Computed values

According to RPBE on rescaled r2SCAN geometries, an excess fluorine atom in a-TiN (in one cell, at the highest saddle of the easiest endless path, with nearby atoms Ti 2.03, Ti 2.03, Ti 2.09, N 2.23 Å away, without zero-point energy) (remark: not checked against measurements; for H in metallic glasses such barriers are mostly above the measured ones; a learned potential made the glass) has an activation energy of permeation (per atom, from F2 gas) of -1.31 eV and an activation energy of diffusion of 2.11 eV.
According to PBEsol on rescaled r2SCAN geometries, an excess oxygen atom in a-Ru70Ta30 (in one cell, at the highest saddle of the easiest endless path, with nearby atoms Ru 1.99, Ru 2.03, Ru 2.04, Ta 2.16, Ta 2.65 Å away, without zero-point energy) (remark: not checked against measurements; for H in metallic glasses such barriers are mostly above the measured ones; a learned potential made the glass) has an activation energy of permeation (per atom, from triplet O2 gas) of -0.72 eV.
At the RPBE on rescaled r2SCAN geometries level, an excess nitrogen atom in a-TaN (not ZPE-corrected, mean across cells) (remark: not checked against measurements; exchange with the host's own atoms wasn't searched, and may be easier; for H in metallic glasses such barriers are mostly above the measured ones; a learned potential made the glass) shows an activation energy of permeation (per atom, from N2 gas) of 1.63 eV.
According to PBEsol on rescaled r2SCAN geometries, an excess hydrogen atom in a-Ta4N5 (in one cell, at the highest saddle of the easiest endless path, with nearby atoms N 1.25, N 1.36, Ta 2.06, Ta 2.40, Ta 2.59 Å away, without zero-point energy) (remark: not checked against measurements; for H in metallic glasses such barriers are mostly above the measured ones; a learned potential made the glass) has an activation energy of permeation (per atom, from H2 gas) of 1.31 eV and an activation energy of diffusion of 1.70 eV.
According to PBEsol on rescaled r2SCAN geometries, an excess oxygen atom in a-Ti35Al15N50 (in one cell, at the highest saddle of the easiest endless path, with nearby atoms Ti 1.80, Ti 1.94, N 2.41 Å away, without zero-point energy) (remark: not checked against measurements; for H in metallic glasses such barriers are mostly above the measured ones; a learned potential made the glass) has an activation energy of permeation (per atom, from triplet O2 gas) of -1.43 eV.
According to r2SCAN, an extra O atom in amorphous Mo2C (in one cell, at the highest saddle of the easiest endless path, with nearby atoms Mo 2.01, Mo 2.09, Mo 2.11, Mo 2.25, C 2.29, Mo 2.48 Å away, without zero-point energy) (remark: not checked against measurements; for H in metallic glasses such barriers are mostly above the measured ones; a learned potential made the glass) has an activation energy of permeation (per atom, from triplet O2 gas) of -0.44 eV and an activation energy of diffusion of 2.11 eV.
According to RPBE on rescaled r2SCAN geometries, an extra F atom in amorphous Ti42Si8N50 (in one cell, at the highest saddle of the easiest endless path, with nearby atoms Ti 2.01, Ti 2.03, Ti 2.07, N 2.30, Ti 2.49 Å away, without zero-point energy) (remark: not checked against measurements; for H in metallic glasses such barriers are mostly above the measured ones; a learned potential made the glass) has an activation energy of permeation (per atom, from F2 gas) of -1.47 eV.
At the r2SCAN level, an extra O atom in amorphous TiSi (in one cell, at the highest saddle of the easiest endless path, with nearby atoms Si 1.70, Ti 2.05, Ti 2.21, Ti 2.44 Å away, without zero-point energy) (remark: not checked against measurements; for H in metallic glasses such barriers are mostly above the measured ones; a learned potential made the glass) shows an activation energy of permeation (per atom, from triplet O2 gas) of -1.92 eV.
At the RPBE on rescaled r2SCAN geometries level, an excess carbon atom in a-Ta4N5 (not ZPE-corrected, mean across cells) (remark: not checked against measurements; for H in metallic glasses such barriers are mostly above the measured ones; a learned potential made the glass) shows an activation energy of permeation (per atom, from diamond) of 3.29 eV.
According to r2SCAN, an excess hydrogen atom in a-Ti42Si8N50 (in one cell, at the highest saddle of the easiest endless path, with nearby atoms N 1.24, Ti 1.89, Ti 1.91, Ti 1.95 Å away, without zero-point energy) (remark: not checked against measurements; for H in metallic glasses such barriers are mostly above the measured ones; a learned potential made the glass) has an activation energy of permeation (per atom, from H2 gas) of 1.46 eV and an activation energy of diffusion of 1.81 eV.
At the PBEsol on rescaled r2SCAN geometries level, an extra N atom in amorphous Ti42Si8N50 (in one cell, at the highest saddle of the easiest endless path, with nearby atoms Ti 1.89, Ti 1.99, Si 2.21 Å away, without zero-point energy) (remark: not checked against measurements; exchange with the host's own atoms wasn't searched, and may be easier; for H in metallic glasses such barriers are mostly above the measured ones; a learned potential made the glass) shows an activation energy of permeation (per atom, from N2 gas) of 1.15 eV.
At the PBEsol on rescaled r2SCAN geometries level, an excess hydrogen atom in a-Ti60Ni40 (in one cell, at the highest saddle of the easiest endless path, with nearby atoms Ni 1.63, Ni 1.65, Ti 1.93, Ti 2.22, Ti 2.32 Å away, without zero-point energy) (remark: the same calculation in r2SCAN missed its lab check on diffusion barriers; for H in metallic glasses such barriers are mostly above the measured ones; a learned potential made the glass) shows an activation energy of permeation (per atom, from H2 gas) of -0.19 eV and an activation energy of diffusion of 0.72 eV.
According to r2SCAN, an excess oxygen atom in a-Ta50Si20N30 (single cell, highest saddle point on the lowest-barrier percolation path, Ta neighbors at 2.02, 2.17 and 2.27 Å, no ZPE correction) (remark: not checked against measurements; for H in metallic glasses such barriers are mostly above the measured ones; a learned potential made the glass) has an activation energy of permeation (per atom, from triplet O2 gas) of -1.43 eV.
According to r2SCAN, an extra H atom in amorphous WN (in one cell, at the highest saddle of the easiest endless path, with nearby atoms N 1.42, W 1.83, W 2.03 Å away, without zero-point energy) (remark: not checked against measurements; for H in metallic glasses such barriers are mostly above the measured ones; a learned potential made the glass) has an activation energy of permeation (per atom, from H2 gas) of 1.02 eV and an activation energy of diffusion of 1.33 eV.
At the RPBE on rescaled r2SCAN geometries level, an excess chlorine atom in a-WN (in one cell, at the highest saddle of the easiest endless path, with nearby atoms W 2.18, N 2.28, W 2.41, W 2.68 Å away, without zero-point energy) (remark: not checked against measurements; for H in metallic glasses such barriers are mostly above the measured ones; a learned potential made the glass) shows an activation energy of permeation (per atom, from Cl2 gas) of 5.07 eV.
According to r2SCAN, an excess fluorine atom in a-WSi2 (in one cell, at the highest saddle of the easiest endless path, with nearby atoms Si 1.70, W 2.15, Si 2.49 Å away, without zero-point energy) (remark: not checked against measurements; an unconverged hop may be higher; for H in metallic glasses such barriers are mostly above the measured ones; a learned potential made the glass) has an activation energy of permeation (per atom, from F2 gas) of -0.31 eV.
At the r2SCAN level, an excess oxygen atom in a-Ta36Si14N50 (not ZPE-corrected, mean across cells) (remark: not checked against measurements; one hop may have a higher saddle; the chain of hops may not join up in DFT; a cell of the glass isn't fully settled; leaves out a cell with no converged saddle; for H in metallic glasses such barriers are mostly above the measured ones; a learned potential made the glass) shows an activation energy of permeation (per atom, from triplet O2 gas) of -1.63 eV.
According to r2SCAN, an extra F atom in amorphous Ta2N (in one cell, at the highest saddle of the easiest endless path, with nearby atoms Ta 2.08, Ta 2.10, Ta 2.12, N 2.38, Ta 2.54 Å away, without zero-point energy) (remark: not checked against measurements; for H in metallic glasses such barriers are mostly above the measured ones; a learned potential made the glass) has an activation energy of permeation (per atom, from F2 gas) of -1.20 eV.
According to PBEsol on rescaled r2SCAN geometries, an excess boron atom in a-MoN (not ZPE-corrected, mean across cells) (remark: not checked against measurements; the chain of hops may not join up in DFT; for H in metallic glasses such barriers are mostly above the measured ones; a learned potential made the glass) has an activation energy of permeation (per atom, from α-rhombohedral B) of 1.85 eV and an activation energy of diffusion of 2.67 eV.
According to PBEsol on rescaled r2SCAN geometries, an excess oxygen atom in a-TaC (in one cell, at the highest saddle of the easiest endless path, with nearby atoms Ta 1.89, Ta 2.03, C 2.30 Å away, without zero-point energy) (remark: not checked against measurements; for H in metallic glasses such barriers are mostly above the measured ones; a learned potential made the glass) has an activation energy of permeation (per atom, from triplet O2 gas) of -0.39 eV.
According to r2SCAN, an excess oxygen atom in a-WSi2 (in one cell, at the highest saddle of the easiest endless path, with nearby atoms Si 1.63, W 2.09, Si 2.14 Å away, without zero-point energy) (remark: not checked against measurements; for H in metallic glasses such barriers are mostly above the measured ones; a learned potential made the glass) has an activation energy of permeation (per atom, from triplet O2 gas) of -0.76 eV and an activation energy of diffusion of 2.23 eV.
According to RPBE on rescaled r2SCAN geometries, an excess carbon atom in a-WSi2 (in one cell, at the highest saddle of the easiest endless path, with nearby atoms Si 1.84, Si 1.85, Si 1.89, Si 2.33, W 2.58 Å away, without zero-point energy) (remark: not checked against measurements; for H in metallic glasses such barriers are mostly above the measured ones; a learned potential made the glass) has an activation energy of permeation (per atom, from diamond) of 2.18 eV and an activation energy of diffusion of 1.90 eV.
According to RPBE on rescaled r2SCAN geometries, an excess oxygen atom in a-WN (not ZPE-corrected, mean across cells) (remark: not checked against measurements; one hop may have a higher saddle; an unconverged hop may be higher; leaves out a cell with no converged saddle; for H in metallic glasses such barriers are mostly above the measured ones; a learned potential made the glass) has an activation energy of permeation (per atom, from triplet O2 gas) of 0.30 eV.
According to r2SCAN, an excess fluorine atom in a-Ti35Si22N43 (not ZPE-corrected, mean across cells) (remark: not checked against measurements; for H in metallic glasses such barriers are mostly above the measured ones; a learned potential made the glass) has an activation energy of permeation (per atom, from F2 gas) of -1.86 eV.
At the RPBE on rescaled r2SCAN geometries level, an excess chlorine atom in a-Ti42Si8N50 (in one cell, at the highest saddle of the easiest endless path, with nearby atoms Si 2.08, Ti 2.35, Ti 2.67, Ti 2.73 Å away, without zero-point energy) (remark: not checked against measurements; the glass itself settled at a saddle, which makes this unsure; for H in metallic glasses such barriers are mostly above the measured ones; a learned potential made the glass) shows an activation energy of permeation (per atom, from Cl2 gas) of 2.07 eV.
At the r2SCAN level, an excess oxygen atom in a-Ir45Ta55 (in one cell, at the highest saddle of the easiest endless path, with nearby atoms Ta 1.96, Ta 2.00, Ta 2.01, Ir 2.19 Å away, without zero-point energy) (remark: not checked against measurements; for H in metallic glasses such barriers are mostly above the measured ones; a learned potential made the glass) shows an activation energy of permeation (per atom, from triplet O2 gas) of -1.53 eV and an activation energy of diffusion of 2.49 eV.
At the PBEsol on rescaled r2SCAN geometries level, an excess oxygen atom in a-Ta75Si25 (in one cell, at the highest saddle of the easiest endless path, with nearby atoms Ta 1.99, Ta 2.03, Ta 2.04, Ta 2.07 Å away, without zero-point energy) (remark: not checked against measurements; for H in metallic glasses such barriers are mostly above the measured ones; a learned potential made the glass) shows an activation energy of permeation (per atom, from triplet O2 gas) of -1.84 eV and an activation energy of diffusion of 2.13 eV.
According to RPBE on rescaled r2SCAN geometries, an excess oxygen atom in a-Ta2N (single cell, highest saddle point on the lowest-barrier percolation path, Ta neighbors at 1.98, 1.99 and 2.20 Å, no ZPE correction) (remark: not checked against measurements; for H in metallic glasses such barriers are mostly above the measured ones; a learned potential made the glass) has an activation energy of permeation (per atom, from triplet O2 gas) of -1.82 eV.
At the r2SCAN level, an excess chlorine atom in a-Ru50Ta50 (not ZPE-corrected, mean across cells) (remark: not checked against measurements; an unconverged hop may be higher; for H in metallic glasses such barriers are mostly above the measured ones; a learned potential made the glass) shows an activation energy of permeation (per atom, from Cl2 gas) of 2.94 eV.
According to RPBE on rescaled r2SCAN geometries, an excess oxygen atom in a-Ru37Ta37N26 (not ZPE-corrected, mean across cells) (remark: not checked against measurements; an unconverged hop may be higher; for H in metallic glasses such barriers are mostly above the measured ones; a learned potential made the glass) has an activation energy of permeation (per atom, from triplet O2 gas) of -0.45 eV and an activation energy of diffusion of 2.27 eV.
According to r2SCAN, an excess fluorine atom in a-W2N (in one cell, at the highest saddle of the easiest endless path, with nearby atoms W 2.06, W 2.08, W 2.26, W 2.51 Å away, without zero-point energy) (remark: not checked against measurements; a cell of the glass isn't fully settled; for H in metallic glasses such barriers are mostly above the measured ones; a learned potential made the glass) has an activation energy of permeation (per atom, from F2 gas) of -0.28 eV.
At the r2SCAN level, an excess oxygen atom in a-Ti42Si8N50 (in one cell, at the highest saddle of the easiest endless path, with nearby atoms Ti 2.01, Si 2.02, Ti 2.03 Å away, without zero-point energy) (remark: not checked against measurements; for H in metallic glasses such barriers are mostly above the measured ones; a learned potential made the glass) shows an activation energy of permeation (per atom, from triplet O2 gas) of -2.67 eV and an activation energy of diffusion of 2.03 eV.